CsTlCu2Br3Cl (P1), -2.4% biaxial strain in the (001) plane | r2SCAN+D4 | computed VBM–CBM gap: 2.86 eV
InGa3As4 (No. 25), (010)-plane biaxial strain: -1% | HISS | computed VBM–CBM gap: 1.49 eV; vs experiment: In0.25Ga0.75As (alloy, F-43m): band gap = 1.18 eV (film, strained on GaAs, optical measurement)